With ωB97M-V/SMD//B3LYP-D4, we obtain for the intermediate in the aqueous oxidation of the Si-Si bond of Si(SiH3)2F-SiH3 (a cluster model of silicon) by H2O2 (3 further explicit waters, etchant at 1 mol/L, multistep oxidation; at this point: adduct) a Si-Si Wiberg bond order (bond to the leaving group) of 0.93, an intrinsic atomic orbital charge on the central Si of 0.59 e, an intrinsic atomic orbital charge on the leaving Si of 0.35 e and a Si-O Wiberg bond order (new bond) of 0.40. With r²SCAN ΔSCF, we obtain for the metal atom (of those within 4 Å) whose 1s level changes most at interstitial H (charge +1) in a-InGaZnO (In:Ga:Zn = 1:3:2) (remark: not checked against measurements; a learned potential made the glass; without the cell's charged background, about 0.2 eV higher per unit of positive charge) a core-level Ga 2p binding-energy shift (relative to its element's mean in the defect-free film, mean over 8 sites where that is Ga) of 0.37 eV, a core-level Ga 2p binding-energy shift (relative to its element's mean in the defect-free film, lowest of 8 sites where that is Ga) of -0.02 eV, a core-level Ga 2p binding-energy shift (relative to its element's mean in the defect-free film, highest of 8 sites where that is Ga) of 0.71 eV, a core-level Zn 2p binding-energy shift (relative to its element's mean in the defect-free film, mean over 10 sites where that is Zn) of 0.41 eV, a core-level Zn 2p binding-energy shift (relative to its element's mean in the defect-free film, lowest of 10 sites where that is Zn) of -0.06 eV and a core-level Zn 2p binding-energy shift (relative to its element's mean in the defect-free film, highest of 10 sites where that is Zn) of 0.88 eV. Calculations on low-density a-InGaZnO₄ (5.53 g/cm³) with interstitial H (N = 168 atoms, sample 4, EF − E_CBM = 0, with respect to ½H₂) with DFT-HSE06 (remark: a learned potential made the glass; not checked against measurements; includes a lasting rearrangement of the glass) yield a formation energy at the most stable site (charge -1, as a hydroxyl beside two trapped electrons) of -0.61 eV. With DFT (LDA), we obtain for Y-substituted CaTiO₃ perovskite (2 Y replacing Ti, 1 O vacancy, 8-f.u. cell) (lowest-energy config. found, stress = 0, SG P1, pseudocubic a ≤ b ≤ c) (remark: not checked against measurements; the cell is polar, so this may be a frozen ferroelectric's response; includes local shifts around the defects) an ionic polarization from formal charges of 20.2 μC/cm². Calculations on the reaction SiCl4 → SiCl3* + Cl* (opening one of the surface's Si-Si bonds) on Si(100)-(2×1), with one Cl on each dimer atom (1.18 nm² cell) with rev-vdW-DF2//r²SCAN+rVV10 (remark: not checked against measurements) yield a reaction energy (from the separated reactants to the adsorbed products, with the surface annealed) of 1.77 eV. Calculations on the product complex of the gas-phase silylation Ir(EtCp)(chd) + SiH4 → Ir(SiH3)(chd) + EtCpH (singlet; EtCpH: 1-ethylcyclopentadiene, chd: 1,3-cyclohexadiene) with PBE0-D3(BJ)//ωB97X-D3(BJ) (remark: not checked against measurements) yield an enthalpy at 298 K relative to the separated reactants of -34.4 kJ/mol. Calculations on O₂ dissociation (O₂* → 2 O*) on Rh(111) with 6.0 preadsorbed CO per nm² (supercell area of 1.01 nm²) with rev-vdW-DF2 (remark: this method missed its lab check on clean surfaces' barriers; any barrier to entering the layer is left out) yield an energy of the transition state relative to the gas-phase reactant of -1.30 eV. With B2GP-PLYP-D3(BJ)//ωB97X-D3(BJ), we obtain for gaseous SeOBr⁻ (triplet, anion of: bromooxoselenium) (remark: a ground state's spin is unsure) an electronic energy of the singlet relative to the triplet of 0.13 eV. With r²SCAN+rVV10, we obtain for a Se atom (bonded to 2 H, and to Cu of the surface) of intact adsorbed H2Se on bare Cu(111) (coverage 1.14 per nm²) a bond length Se-H of 1.47 Å, a bond length Se-Cu (to the surface) of 2.48 Å and a height above the adsorbate-free surface's top heavy atom of 2.6 Å. With optB88-vdW//rev-vdW-DF2, we obtain for decomposition of adsorbed RuO(C₆H₆) to adsorbed RuO and adsorbed C₆H₆ on the Ru(0001) surface (remark: this method puts whole depositions too far uphill) a reaction energy (each species adsorbed separately) of -0.40 eV. Calculations on a missing O atom (v_O) in monoclinic HfO₂ (space group P2₁/c) (charge -2, spin 1, on the O site with 4 Hf at a mean 2.20 Å, about C1 symmetry, nucleus: Hf with 6 O at 2.06 to 2.28 Å, 3.86 Å from the atom with the most spin) with DFT-HSE06 (remark: hardly checked against measurements for such a metal; the ground state is unsure; the orbital term is left out, and may be large; the isotropic part lacks core polarization) yield a principal ¹⁷⁷Hf hyperfine value (smallest in size) of 17.9 MHz, a principal ¹⁷⁷Hf hyperfine value (middle in size) of 21.9 MHz and a principal ¹⁷⁷Hf hyperfine value (largest in size) of 27.4 MHz. Calculations on TS2 for Si–N bond cleavage in Si(NH₂)₂F–NHSiH₃ (silicon nitride cluster model) by OH⁻ in water (4 further explicit waters, etchant at 1 mol/L, associative path; at this point: H transfer) with ωB97M-V/SMD//B3LYP-D4 yield a Si-N Wiberg bond order (bond to the leaving group) of 0.48, an intrinsic atomic orbital charge on the central Si of 1.79 e and an intrinsic atomic orbital charge on the leaving N of -1.04 e. With r²SCAN + Landauer transport, we obtain for C substituting for Si at the Σ11 (113)[1-10] symmetric tilt grain boundary in fluorite CoSi2 (2.13 solute atoms per nm²) (remark: this method missed its lab check on pure metals' clean boundaries) a specific resistance added to the clean boundary's of 0.14 fΩ m², a specific resistance of 2.11 fΩ m², a mean electron reflection probability of 62.8 % and a Landauer conductance per area of 0.2984 ×10¹⁵ S/m². Calculations on CF on amorphous SiO₂ with 4.1 OH/nm² (coverage 0.69 per nm², reacted: split into CO (with O from the surface, on Si) and F (on Si), 1 C-F bond opened) with rev-vdW-DF2//r²SCAN+rVV10 (remark: the same calculation in r2SCAN+rVV10 missed its lab check; one small patch, and a learned potential made the glass; the surface is metastable, as it has a lower form; other products may be lower) yield a reactive adsorption energy from the gas (negative if exothermic) of -2.44 eV. With ωB97M-V//ωB97X-D3(BJ), we obtain for the reaction RhHCl₂⁺(g, rearranged) → RhCl₂⁺(g) + H(g) (remark: not checked against measurements; a ground state's spin is unsure) a dissociation energy at 0 K of 3.81 eV. With DD-RSH-CAM, we obtain for a S-for-O substitution (S_O) in monoclinic ordered Hf₀.₅Zr₀.₅O₂ (space group P2₁) (ordered alloy, 2a site coordinated by 2 Zr, 1 Hf and 1 O at an average distance of 2.21 Å) (remark: a charge may not be stable) a transition level above valence band (-1/-2) of 6.08 eV and a transition level below conduction band (-1/-2) of 0.66 eV. Calculations on subsurface interstitial O under the stepped Ir(211) surface (the most weakly bound atom of an adsorbed layer of 9.6 O atoms/nm² (7 per cell), with the others left on the surface, most stable site up to 2.15 Å deep) with rev-vdW-DF2 (remark: this method missed its lab check on pure metals; metastable, as a structure with another adatom moved lies lower) yield an energy relative to O on the surface of 1.80 eV. Calculations on the InHI + H channel of gas-phase InH₂I dissociation with CCSD(T)//ωB97X-D3(BJ) (remark: not checked against measurements) yield a bond dissociation energy at 0 K of 2.89 eV. Calculations on a hydroxyl's O at interstitial H (charge +1) in amorphous In₂O₃ with HSE06 on r²SCAN geometries (remark: such values missed their lab check; a learned potential made the glass; some sites aren't minima in HSE06; some sites include a lasting rearrangement of the glass) yield a size of the quadrupole coupling C_Q of ¹⁷O (mean over 16 sites) of 5.31 MHz, a size of the quadrupole coupling C_Q of ¹⁷O (lowest of 16 sites) of 2.82 MHz, a size of the quadrupole coupling C_Q of ¹⁷O (highest of 16 sites) of 6.74 MHz, a scatter (1σ) of the size of the quadrupole coupling C_Q of ¹⁷O (over 16 sites) of 0.96 MHz, a size of the quadrupole coupling C_Q of ¹⁷O (mean over the 4 sites where it's bonded to 2 In) of 5.45 MHz and a size of the quadrupole coupling C_Q of ¹⁷O (mean over the 11 sites where it's bonded to 3 In) of 5.31 MHz. With B2GP-PLYP-D3(BJ)//ωB97X-D3(BJ), we obtain for the gas-phase ion-pair dissociation e⁻ + Si₂H₅Cl → SiH₂ClSiH₂⁺ (rearranged) + H⁻ + e⁻ (parent molecule: chlorodisilane) (remark: not checked against measurements) a thermochemical threshold energy at 0 K of 10.39 eV. Calculations on bare m-ZrO₂(-111) with adsorbed O₃ (intact molecule, surface coverage 0.75 nm^-2) with HSE06-D3//r²SCAN+rVV10 yield an adsorption energy (negative if bound) of -1.01 eV. With r²SCAN+rVV10, we obtain for monoclinic Hf₀.₅Zr₀.₅O₂, space group P21/c, doped with calcium (3.12% of cation sites) and containing 1.56% compensating oxygen vacancies (in-plane cell vectors of the polar phase's (111) plane scaled by +1% biaxial strain, own orientation of lowest energy, one special quasi-random Zr₁₆Hf₁₅CaO₆₃ cell) (remark: not checked against measurements) a mean static permittivity (at fixed strain) of 19.6, a static permittivity normal to the film (at fixed strain, with its long axis at about 55° to the film's normal, its twofold axis at about 55° to the film's normal and the normal within its obtuse angle) of 21.1, a mean optical permittivity of 4.84, a lowest principal static permittivity (at fixed strain) of 17.3, a middle principal static permittivity (at fixed strain) of 20.0 and a highest principal static permittivity (at fixed strain) of 21.4. With DFT-PBEsol, we obtain for Cl on the Al site in Al₅W (space group P6₃22) (the 2b Al site) (remark: not checked against measurements) a formation energy relative to that of Cl's most stable site (extreme Al-rich limit, where a native defect costs no energy) of 1.62 eV, a formation energy relative to that of Cl's most stable site (extreme W-rich limit, where a native defect costs no energy) of 0.51 eV and a formation energy relative to that of Cl's most stable site (chemical potentials midway between their two extremes) of 0.51 eV. With r²SCAN+rVV10, we obtain for polar orthorhombic (Pca21) Hf₀.₅Zr₀.₅O₂ with La on 6.25% of the cation sites and compensating vacancies on 1.56% of the O sites (in-plane cell vectors of the polar phase's (001) plane scaled by +2% biaxial strain, own orientation of lowest energy, one special quasi-random Hf₁₅Zr₁₅La₂O₆₃ cell) a mean Bader charge of La of 2.15 e, a mean Bader charge of Hf of 2.73 e, a mean Bader charge of Zr of 2.68 e and a mean Bader charge of O of -1.36 e.